We ran r²SCAN on Ba3ZrRuO7 [I4mm] (remark: the magnetic order is undecided) and found that its net magnetic moment is 0.18 μB per atom. When IrBi₂ [Pnma, No. 62] is calculated with r²SCAN, the net magnetic moment is 0.00 μB per atom. When NH4P [P21/c] is calculated with r2SCAN+D4, the net magnetic moment is 0.00 μB per atom. When Zr₆VPb [Pm3̄, No. 200] is calculated with PBE, the net magnetic moment is 0.00 μB per atom. When Cs₄EuSi₂Se₆ [C2, No. 5] is calculated with PBE, the net magnetic moment is 0.54 μB per atom. When defect pyrochlore PbRuO₃ is calculated with r2SCAN+rVV10, the net magnetic moment is 0.00 μB per atom. When wurtzite-stannite Cu₂ZnSiS₄ is calculated with r2SCAN+rVV10, the net magnetic moment is 0.00 μB per atom. When Sr₃IrN₃ [P6₃/m, No. 176] is calculated with PBE, the net magnetic moment is 0.00 μB per atom. When double perovskite Sr₂CuWO₆ is calculated with r²SCAN, the net magnetic moment is 0.00 μB per atom. We ran r2SCAN+U on Li₂FeSiO₄ [I4̄, No. 82] and found that its net magnetic moment is 0.00 μB per atom. We ran r2SCAN+rVV10 on RbMgSiSe₃ [Cm, No. 8] and found that its net magnetic moment is 0.00 μB per atom. We ran vdW-DF-cx on beta-SnSe and found that its net magnetic moment is 0.00 μB per atom. We ran r²SCAN on Ni3TeO6 [R-3] and found that its net magnetic moment is 0.00 μB per atom. We ran r2SCAN+D4 on TeSe₂ [P3̄m1, No. 164] and found that its net magnetic moment is 0.00 μB per atom. We ran r2SCAN+U on CoF₄ [I4/mmm, No. 139] (remark: the magnetic order is undecided) and found that its net magnetic moment is 0.00 μB per atom. We ran r²SCAN on BiThGeTaO₈ [I4̄, No. 82] and found that its net magnetic moment is 0.00 μB per atom. We ran r²SCAN on Ta6FeNi2 [I4/mcm] and found that its net magnetic moment is 0.00 μB per atom. When SrCaGa₄H₄ [P3̄m1, No. 164] is calculated with r²SCAN, the net magnetic moment is 0.00 μB per atom. We ran r²SCAN on La₂Os₂I [P6₃/mmc, No. 194] and found that its net magnetic moment is 0.00 μB per atom. When CoTa₂O₆ [C2/c, No. 15] is calculated with r2SCAN+U (remark: the magnetic order is undecided), the net magnetic moment is 0.33 μB per atom. When CsCdAs [P6̄m2, No. 187] is calculated with r2SCAN+rVV10, the net magnetic moment is 0.00 μB per atom. When TiCo₄P₂ [P4₂/mnm, No. 136] is calculated with PBEsol, the net magnetic moment is 0.00 μB per atom. When Lu₂HgF₈ [Cmcm, No. 63] is calculated with HSE06, the net magnetic moment is 0.00 μB per atom. We ran PBE0 on KIF6 [Fm-3m] and found that its net magnetic moment is 0.00 μB per atom. When CsAgSi2Te4 [P2/m] is calculated with r2SCAN+rVV10, the net magnetic moment is 0.00 μB per atom. We ran r²SCAN on CaAl3GeS5 [P-3m1] and found that its net magnetic moment is 0.00 μB per atom. We ran r²SCAN on HfNi₄Cu [F4̄3m, No. 216] and found that its net magnetic moment is 0.00 μB per atom. When NaLaNb₂O₇ [I4̄m2, No. 119] is calculated with r²SCAN, the net magnetic moment is 0.00 μB per atom. We ran r2SCAN+rVV10 on BaSi2O2N2 [Pbcn] and found that its net magnetic moment is 0.00 μB per atom. We ran PBE on cubic perovskite LaAlO₃ and found that its net magnetic moment is 0.00 μB per atom. We ran r²SCAN on CsNiSb [Pnma, No. 62] and found that its net magnetic moment is 0.00 μB per atom. We ran r²SCAN on KBaLaI₆ [P3̄1c, No. 163] and found that its net magnetic moment is 0.00 μB per atom.